- Al₃NiHf (#62): r2SCAN meta-GGA Hf 5d PDOS at EF (states/eV/Hf atom) 0.89, Ni 3d PDOS at EF (states/eV/Ni atom) 0.24, Al 3p PDOS at EF (states/eV/Al atom) 0.16
- Ta4W (I4/m): r2SCAN meta-GGA Ta 5d PDOS at EF (states/eV/Ta atom) 0.93, W 5d PDOS at EF (states/eV/W atom) 0.52
- YPdP (P63/mmc): r2SCAN meta-GGA Y 4d PDOS at EF (states/eV/Y atom) 0.46, Pd 4d PDOS at EF (states/eV/Pd atom) 0.074, P 3p PDOS at EF (states/eV/P atom) 0.097
- Ba2AgIrO6 (Fm-3m): r2SCAN meta-GGA Ag 4d PDOS at EF (states/eV/Ag atom) 0.67, Ba 5d PDOS at EF (states/eV/Ba atom) 0.062, Ir 5d PDOS at EF (states/eV/Ir atom) 1.48, O 2p PDOS at EF (states/eV/O atom) 0.52
- Sr2Pd3AuAs4 (P-4m2): r2SCAN meta-GGA Sr 4d PDOS at EF (states/eV/Sr atom) 0.21, Pd 4d PDOS at EF (states/eV/Pd atom) 0.27, Au 5d PDOS at EF (states/eV/Au atom) 0.14, As 4s PDOS at EF (states/eV/As atom) 0.036, As 4p PDOS at EF (states/eV/As atom) 0.40
- BiBaTeO₆ (#149): r2SCAN meta-GGA Ba 5d PDOS at EF (states/eV/Ba atom) 0.026, Bi 6s PDOS at EF (states/eV/Bi atom) 0.47, Bi 6p PDOS at EF (states/eV/Bi atom) 0.002, Te 5s PDOS at EF (states/eV/Te atom) 0.008, Te 5p PDOS at EF (states/eV/Te atom) 0.00, O 2p PDOS at EF (states/eV/O atom) 0.21
- Au₃Cu₂ (#12): r2SCAN meta-GGA Cu 3d PDOS at EF (states/eV/Cu atom) 0.11, Au 5d PDOS at EF (states/eV/Au atom) 0.080
- Ga₃Ca₃Ge₃O₁₄ (#150): r2SCAN meta-GGA Ca 3d PDOS at EF (states/eV/Ca atom) 0.032, Ga 4s PDOS at EF (states/eV/Ga atom) 0.001, Ga 4p PDOS at EF (states/eV/Ga atom) 0.006, Ge 4s PDOS at EF (states/eV/Ge atom) 0.001, Ge 4p PDOS at EF (states/eV/Ge atom) 0.003, O 2p PDOS at EF (states/eV/O atom) 0.52
- CuMg₄La (#51): r2SCAN meta-GGA La 5d PDOS at EF (states/eV/La atom) 1.59, La 4f PDOS at EF (states/eV/La atom) 0.11, Cu 3d PDOS at EF (states/eV/Cu atom) 0.049
- AlAu₂Pd₄ (#1): r2SCAN meta-GGA Pd 4d PDOS at EF (states/eV/Pd atom) 0.30, Au 5d PDOS at EF (states/eV/Au atom) 0.11, Al 3p PDOS at EF (states/eV/Al atom) 0.28
- ZnRuCa (#74): r2SCAN meta-GGA Ca 3d PDOS at EF (states/eV/Ca atom) 0.34, Ru 4d PDOS at EF (states/eV/Ru atom) 0.79, Zn 3d PDOS at EF (states/eV/Zn atom) 0.013
- CaCrOTe2 (C2/m): r2SCAN meta-GGA Ca 3d PDOS at EF (states/eV/Ca atom) 0.039, Cr 3d PDOS at EF (states/eV/Cr atom) 0.46, O 2p PDOS at EF (states/eV/O atom) 0.16, Te 5s PDOS at EF (states/eV/Te atom) 0.008, Te 5p PDOS at EF (states/eV/Te atom) 0.48
- TiZr₂Mg (#123): r2SCAN meta-GGA Zr 4d PDOS at EF (states/eV/Zr atom) 1.04, Ti 3d PDOS at EF (states/eV/Ti atom) 0.57
- ZnRh₂Mn (#123): r2SCAN meta-GGA Mn 3d PDOS at EF (states/eV/Mn atom) 0.41, Rh 4d PDOS at EF (states/eV/Rh atom) 0.75, Zn 3d PDOS at EF (states/eV/Zn atom) 0.013
- Pt₂CoLa₆Br₃ (#12): r2SCAN+rVV10 La 5d PDOS at EF (states/eV/La atom) 0.92, La 4f PDOS at EF (states/eV/La atom) 0.11, Co 3d PDOS at EF (states/eV/Co atom) 0.12, Pt 5d PDOS at EF (states/eV/Pt atom) 0.046, Br 4p PDOS at EF (states/eV/Br atom) 0.043
- NiDyGe₂ (#63): r2SCAN meta-GGA Dy 5d PDOS at EF (states/eV/Dy atom) 0.45, Ni 3d PDOS at EF (states/eV/Ni atom) 0.45, Ge 4s PDOS at EF (states/eV/Ge atom) 0.055, Ge 4p PDOS at EF (states/eV/Ge atom) 0.22